Computed values

formula & space group & system & experiment & functional & remark & result \\
\hline
ordered Sr$_{0.5}$Ca$_{0.5}$MoO$_{3}$ & No. 11 & - & - & r2SCAN+U & - & maximum magnetic moment on an individual atom 1.08 μB; magnetization 0.00 T; energy change from FM to the most stable non-FM ordering -78 meV per magnetic atom \\
Li$_{2}$SiF$_{6}$ (lithium silicofluoride) & No. 18 & - & - & r2SCAN meta-GGA & - & volume 10 Å³ per atom \\
La$_{3}$Au$_{3}$Sb$_{4}$ & No. 220 & compare: elements & - & DFT (PBEsol) & - & V$_{0}$ (PBEsol) 25.57 Å³ per atom; PBEsol formation energy -0.987 eV/atom \\
GaAs (gallium monoarsenide) & - & - & - & r2SCAN+rVV10 & - & net magnetic moment μ 0.0 μB per atom \\
Al$_{3}$O$_{3}$N & No. 166 & - & - & HSE06 hybrid DFT & - & theoretical VBM–CBM gap 5.9 eV \\
Sr$_{2}$CrN$_{3}$ & No. 2 & - & - & r2SCAN meta-GGA & - & formation enthalpy -1.1 eV/atom \\
K$_{3}$Mn$_{2}$O$_{8}$ & No. 166 & - & - & r2SCAN+U & the magnetic order is undecided & maximum magnetic moment on an individual atom 0.49 μB; magnetization 0.06 T; abs((N_↑ − N_↓)/(N_↑ + N_↓)) at E$_{F}$ 100 %; energy change from FM to the most stable non-FM ordering 1 meV per magnetic atom \\
Cs2TlCeI6 & Fm-3m & - & - & r2SCAN+U & - & formation enthalpy -1.5 eV/atom \\
NaPdPtZn3 & P6/mmm & - & - & r2SCAN meta-GGA & - & volume 17 Å³ per atom \\
Mn$_{3}$C (trimanganese carbide) & No. 82 & treated as non-magnetic & Mn3C (Pnma): density 7.53 g/cm³ (X-ray) & r2SCAN meta-GGA & - & theoretical density 8.36 g/cm^3; energy of cohesion 4.00 eV/atom; density of states at the Fermi level 0.932 per eV per atom \\
KB$_{6}$ (potassium hexaboride) & No. 221 & - & - & DFT (PBE) & - & G 104.1 GPa; modulus of elasticity 248 GPa \\
Li3Fe5O8 & P1 & - & - & r2SCAN+U & - & maximum magnetic moment on an individual atom 3.70 μB; magnetization 0.19 T; energy change from FM to the most stable non-FM ordering -169 meV per magnetic atom \\